DFT results

Compound & Symmetry & Functional & Computed energy gap [eV] \\
\hline
YSiGeTaO₈ & I4̄m2 & DFT (PBE) & 3.36 \\